Calculations on gaseous Mo(CO)4(CNMe) (name: tetracarbonyl(methyl isocyanide)molybdenum) with binary-encounter-Bethe (BEB) theory on G0W0 levels//ωB97X-D3(BJ) (remark: not checked against measurements) yield a σ_ion (total, electron impact, 8 eV) of 0.330 Å², a σ_ion (total, electron impact, 10 eV) of 1.58 Å², a σ_ion (total, electron impact, 12 eV) of 2.70 Å², a σ_ion (total, electron impact, 15 eV) of 4.60 Å², a σ_ion (total, electron impact, 20 eV) of 9.68 Å² and a σ_ion (total, electron impact, 30 eV) of 17.4 Å².

With binary-encounter-Bethe (BEB) theory on G0W0 levels//ωB97X-D3(BJ), we obtain for gaseous Mg(iPr)2 (name: diisopropylmagnesium) (remark: not checked against measurements) a σ_ion (total, electron impact, 8 eV) of 0.0390 Å², a σ_ion (total, electron impact, 10 eV) of 0.713 Å², a σ_ion (total, electron impact, 12 eV) of 1.69 Å², a σ_ion (total, electron impact, 15 eV) of 4.32 Å², a σ_ion (total, electron impact, 20 eV) of 9.59 Å² and a σ_ion (total, electron impact, 30 eV) of 16.6 Å².

With binary-encounter-Bethe (BEB) theory on G0W0 levels//ωB97X-D3(BJ), we obtain for gaseous Cu(acac)(NMe3) (name: (acetylacetonato)(trimethylamine)copper) (remark: not checked against measurements) a σ_ion (total, electron impact, 8 eV) of 0.145 Å², a σ_ion (total, electron impact, 10 eV) of 0.932 Å², a σ_ion (total, electron impact, 12 eV) of 2.05 Å², a σ_ion (total, electron impact, 15 eV) of 4.70 Å², a σ_ion (total, electron impact, 20 eV) of 11.2 Å² and a σ_ion (total, electron impact, 30 eV) of 21.0 Å².

With binary-encounter-Bethe (BEB) theory on G0W0 levels//ωB97X-D3(BJ), we obtain for gaseous RhCp(N2) (name: (cyclopentadienyl)(dinitrogen)rhodium) (remark: not checked against measurements; a ground state's spin is unsure) a σ_ion (total, electron impact, 8 eV) of 0.318 Å², a σ_ion (total, electron impact, 10 eV) of 1.52 Å², a σ_ion (total, electron impact, 12 eV) of 3.08 Å², a σ_ion (total, electron impact, 15 eV) of 5.62 Å², a σ_ion (total, electron impact, 20 eV) of 10.1 Å² and a σ_ion (total, electron impact, 30 eV) of 16.7 Å².